{"compound": "Au2S", "space_group": "Pn-3m, no. 224", "system": "+2% (001) biaxial strain", "method": "MACE-MPA-0 (machine-learned potential)", "energy relative to the unstrained structure [meV/atom]": 0.189, "half-trace of the in-plane stress tensor (compression negative) [GPa]": 0.146}
{"compound": "MgO", "space_group": "Fm-3m", "system": "-2.4% biaxial strain in the (111) plane", "method": "SevenNet-0+D3(BJ) (machine-learned potential)", "energy relative to the unstrained structure [meV/atom]": 12.22, "half-trace of the in-plane stress tensor (compression negative) [GPa]": -9.447}
{"compound": "AlB2-type NbB2", "space_group": "P6/mmm, no. 191", "system": "uniaxial strain ε = -2% along [11-20]", "method": "PET-MAD-S 1.6 (machine-learned potential)", "energy relative to the unstrained structure [meV/atom]": 4.517, "uniaxial stress (tension positive) [GPa]": -7.689}
{"compound": "Ga", "space_group": "Cmce", "system": "+1% uniaxial strain along [100]", "method": "revPBE+D3(BJ)", "remark": "doubtful", "energy relative to the unstrained structure [meV/atom]": 0.159}
{"compound": "rock-salt BaSe", "system": "-2% (001) biaxial strain", "method": "PBE", "energy relative to the unstrained structure [meV/atom]": 8.979, "half-trace of the in-plane stress tensor (compression negative) [GPa]": -2.010}
{"compound": "AlH3", "space_group": "R-3c", "system": "+1.5% biaxial strain in the (0001) plane", "method": "PBE", "energy relative to the unstrained structure [meV/atom]": 0.308, "half-trace of the in-plane stress tensor (compression negative) [GPa]": 0.679}
{"compound": "tetragonal rutile SnO2", "system": "-3% (001) biaxial strain", "method": "rigid-ion Morse (force field)", "energy relative to the unstrained structure [meV/atom]": 28.93, "half-trace of the in-plane stress tensor (compression negative) [GPa]": -13.43}
{"compound": "Ruddlesden-Popper Sr2TiO4", "space_group": "I4/mmm", "system": "-3% biaxial strain in the (001) plane", "method": "PET-MAD-S 1.6 (machine-learned potential)", "energy relative to the unstrained structure [meV/atom]": 23.49, "half-trace of the in-plane stress tensor (compression negative) [GPa]": -9.872}
{"compound": "CaF2", "space_group": "Fm-3m, no. 225", "system": "uniaxial strain ε = +1% along [001]", "method": "PBE+D3", "energy relative to the unstrained structure [meV/atom]": 0.586, "uniaxial stress (tension positive) [GPa]": 1.355}
{"compound": "zinc-blende GaAs", "space_group": "F-43m, no. 216", "system": "-1.5% (111) biaxial strain", "method": "GFN1-xTB (tight binding)", "energy relative to the unstrained structure [meV/atom]": 3.915, "half-trace of the in-plane stress tensor (compression negative) [GPa]": -1.801}
{"compound": "SiGe", "space_group": "P-6m2, no. 187", "system": "-3.6% biaxial strain in (10-10), no Poisson relaxation", "method": "BLYP", "energy relative to the unstrained structure [meV/atom]": 33.20, "half-trace of the in-plane stress tensor (compression negative) [GPa]": -6.833}
{"compound": "SnSi3", "space_group": "P-4m2", "system": "+1.5% biaxial strain in the (001) plane", "method": "PET-OMat-S (machine-learned potential)", "energy relative to the unstrained structure [meV/atom]": 3.969, "half-trace of the in-plane stress tensor (compression negative) [GPa]": 1.780}
{"compound": "zinc-blende BN", "system": "-4.5% biaxial strain in (001), no Poisson relaxation", "method": "SevenNet-0+D3(BJ) (machine-learned potential)", "energy relative to the unstrained structure [meV/atom]": 71.58, "half-trace of the in-plane stress tensor (compression negative) [GPa]": -48.37}
{"compound": "cristobalite-type BPO4", "space_group": "I-4", "system": "+1.5% biaxial strain in the (001) plane, other dimensions held", "method": "LDA", "energy relative to the unstrained structure [meV/atom]": 1.570, "half-trace of the in-plane stress tensor (compression negative) [GPa]": 1.603}
{"compound": "AlB2-type TiB2", "system": "-1% (0001) biaxial strain", "method": "PET-OMat-S (machine-learned potential)", "energy relative to the unstrained structure [meV/atom]": 3.585, "half-trace of the in-plane stress tensor (compression negative) [GPa]": -6.762}
{"compound": "rock-salt ScN", "space_group": "Fm-3m", "system": "-3.6% biaxial strain in the (001) plane, other dimensions held", "method": "CHGNet 0.3.0 (machine-learned potential)", "energy relative to the unstrained structure [meV/atom]": 37.12, "half-trace of the in-plane stress tensor (compression negative) [GPa]": -17.35}
{"compound": "ZnSiN2", "space_group": "R3m, no. 160", "system": "-4.5% biaxial strain in (0001), no Poisson relaxation", "method": "PBEsol", "energy relative to the unstrained structure [meV/atom]": 68.99, "half-trace of the in-plane stress tensor (compression negative) [GPa]": -24.89}
{"compound": "cubic CdSe", "space_group": "F-43m, no. 216", "system": "+1.6% (001) biaxial strain", "method": "Stillinger-Weber (force field)", "energy relative to the unstrained structure [meV/atom]": 4.009, "half-trace of the in-plane stress tensor (compression negative) [GPa]": 1.423}
{"compound": "Al2GaN3", "space_group": "I4/mmm, no. 139", "system": "-2.25% biaxial strain in (100), no Poisson relaxation", "method": "PBEsol", "energy relative to the unstrained structure [meV/atom]": 19.93, "half-trace of the in-plane stress tensor (compression negative) [GPa]": -16.55}
{"compound": "cubic AlP", "system": "-1.6% (110) biaxial strain", "method": "PBEsol", "energy relative to the unstrained structure [meV/atom]": 5.827, "half-trace of the in-plane stress tensor (compression negative) [GPa]": -2.819}
{"compound": "wurtzite ZnO", "system": "-1.5% biaxial strain in (0001), no Poisson relaxation", "method": "Tersoff (force field)", "energy relative to the unstrained structure [meV/atom]": 5.607, "half-trace of the in-plane stress tensor (compression negative) [GPa]": -5.239}
{"compound": "GeSSe", "space_group": "P3m1, no. 156", "system": "uniaxial strain ε = -1% along [0001]", "method": "LDA", "energy relative to the unstrained structure [meV/atom]": 0.218, "uniaxial stress (tension positive) [GPa]": -0.368}
{"compound": "cubic ZnSe", "system": "uniaxial strain ε = -2.4% along [001]", "method": "Stillinger-Weber (force field)", "energy relative to the unstrained structure [meV/atom]": 2.491, "uniaxial stress (tension positive) [GPa]": -1.446}
{"compound": "α-GeTe", "space_group": "R3m, no. 160", "system": "uniaxial strain ε = -3% along [1-100]", "method": "PBE", "energy relative to the unstrained structure [meV/atom]": 5.888, "uniaxial stress (tension positive) [GPa]": -1.819}
{"compound": "anatase TiO2", "space_group": "I41/amd", "system": "+2% biaxial strain in the (001) plane", "method": "PET-OMat-S (machine-learned potential)", "energy relative to the unstrained structure [meV/atom]": 8.143, "half-trace of the in-plane stress tensor (compression negative) [GPa]": 5.390}
{"compound": "diamond (C)", "system": "uniaxial strain ∥ [001]: +1.6%, transverse dimensions constant", "method": "PET-OMAD-S (machine-learned potential)", "energy relative to the unstrained structure [meV/atom]": 4.385, "uniaxial stress (tension positive) [GPa]": 15.37}
{"compound": "cubic BAs", "space_group": "F-43m", "system": "-1.2% biaxial strain in the (110) plane", "method": "MACE-MPA-0 (machine-learned potential)", "energy relative to the unstrained structure [meV/atom]": 4.028, "half-trace of the in-plane stress tensor (compression negative) [GPa]": -3.946}
{"compound": "zinc-blende InP", "system": "+2% biaxial strain in (111), no Poisson relaxation", "method": "LDA", "energy relative to the unstrained structure [meV/atom]": 10.20, "half-trace of the in-plane stress tensor (compression negative) [GPa]": 3.132}
{"compound": "zinc-blende BeS", "space_group": "F-43m, no. 216", "system": "uniaxial strain ε = -1.5% along [111]", "method": "MS2", "energy relative to the unstrained structure [meV/atom]": 2.211, "uniaxial stress (tension positive) [GPa]": -3.239}
{"compound": "antifluorite Na2Se", "space_group": "Fm-3m, no. 225", "system": "+3% (001) biaxial strain", "method": "PBE+D3(BJ)", "energy relative to the unstrained structure [meV/atom]": 7.358, "half-trace of the in-plane stress tensor (compression negative) [GPa]": 1.488}
{"compound": "fluorite-type In2Au", "system": "+1% (111) biaxial strain", "method": "PBEsol", "remark": "doubtful", "energy relative to the unstrained structure [meV/atom]": 1.053}
{"compound": "hcp Hf", "system": "-2% (0001) biaxial strain", "method": "PET-OMat-S (machine-learned potential)", "energy relative to the unstrained structure [meV/atom]": 11.52, "half-trace of the in-plane stress tensor (compression negative) [GPa]": -4.225}